Calculated properties

Within r2SCAN on HSE06 geometries, $\mathrm{Ni_{C}}$ in C [Fd-3m] (charge 0, spin 1, about C3v symmetry, nucleus: C with 3 C at 1.49 to 1.52 Å and 1 Ni at 1.76 Å, 1.76 Å from the atom with the most spin, mean of 3 alike) (remark: in a test radical the isotropic part was over 25% off the all-electron value) is found to have a ¹³C Fermi contact term a of 28.0 MHz and a b(¹³C) (where A∥ = a + 2b) of 17.2 MHz.
Within r2SCAN on HSE06 geometries, $\mathrm{Mn_{Si}}$ in beta-SiC (3C polytype, charge 0, spin 3/2, about Cs symmetry, nucleus: C with 3 Si at 1.85 to 1.89 Å and 1 Mn at 1.97 Å, 1.97 Å from the atom with the most spin) (remark: in a test radical the isotropic part was over 25% off the all-electron value) is found to have a ¹³C Fermi contact term a of -12.3 MHz and a b(¹³C) (where A∥ = a + 2b) of -2.12 MHz.